Au5Sn4 in I4/m by r²SCAN+rVV10 -> heat of formation 0.00 eV/atom